Within PBE0-D3(BJ), the gas-phase reaction V(SiH3)Cl3 → VCl3 + SiH3 is found to have a V-Si bond distance to the departing ligand in the reactant complex of 2.475 Å, a total bond order to the leaving ligand (Wiberg-Mayer analysis) of 0.89, a relaxed force constant of the cleaved bond, before cleavage of 121 N/m, a net charge on the dissociating ligand in the undissociated reactant from Bader analysis of 0.08 e and a bond snapping energy (electronic, unrelaxed fragments) of 144 kJ mol⁻¹.